Calculated properties

Ba5Ta2O9Cl2 (P63/mmc); r2SCAN; net magnetization: 0.00 μB/atom
Co<sub>2</sub>Ge<sub>2</sub>Pr (I4/mmm); PBE (remark: 4f moments left out); net magnetization: 0.00 μB/atom
BiAuCs$_{2}$ (#63); r2SCAN; net magnetization: 0.00 μB/atom
K$_{2}$PoO$_{3}$ (#157); HSE06; net magnetization: 0.00 μB/atom
Mn$_{7}$Cu$_{4}$O$_{16}$ (#20); r2SCAN (remark: the magnetic order is undecided); net magnetization: 0.78 μB/atom
Ni$_{3}$Sc$_{2}$As (#194); PBE; net magnetization: 0.00 μB/atom
CrAlTlF$_{7}$ (#63); r²SCAN+rVV10; net magnetization: 0.00 μB/atom
ordered Be$_{3}$As$_{1.5}$P$_{0.5}$ (#137); r²SCAN+rVV10; net magnetization: 0.00 μB/atom
copper aluminium disulphide (CuAlS$_{2}$) (#216); r2SCAN; net magnetization: 0.00 μB/atom
Bi$_{2}$Ge$_{2}$Se$_{5}$ (#164); r²SCAN+D4; net magnetization: 0.00 μB/atom
VCuF$_{8}$ (#4); r²SCAN+U; net magnetization: 0.00 μB/atom
Ba$_{2}$GeS$_{4}$ (#40); PBE; net magnetization: 0.00 μB/atom